{"compound": "Si/Ti-terminated (131) surface of C54-type TiSi₂ containing one Ni-on-Ti point defect 0.6 Å deep", "system": "indexed with a < b < c", "method": "RPBE on rescaled rev-vdW-DF2 geometries", "remark": "the same calculation in rev-vdW-DF2 missed its lab check on pure metals", "substitution energy (Ni taken from ferromagnetic solid Ni, Ti returned to solid Ti) [eV]": 0.82, "segregation energy (from the like site 4.6 Å deep, negative if this site is favored) [eV]": -0.80}
{"compound": "Rh in place of one Mo atom 2.3 Å below the stepped Mo(321) surface", "method": "r²SCAN+rVV10 on rescaled rev-vdW-DF2 geometries", "remark": "the same calculation in rev-vdW-DF2 missed its lab check on pure metals", "substitution energy (Rh taken from solid Rh, Mo returned to solid Mo) [eV]": 0.90, "segregation energy (from the like site 4.0 Å deep, negative if this site is favored) [eV]": 0.37}